First-principles data

Formula; Space group; Method; Result
KPdH4; Cmmm; r2SCAN+rVV10; highest plasma frequency of any direction 2.81 eV
Br1 Ca2 Zn2; P63/mmc, No. 194; r2SCAN+rVV10; "highest plasma frequency of any direction 4.57 eV; difference between the highest and the lowest plasma frequency 4.04 eV"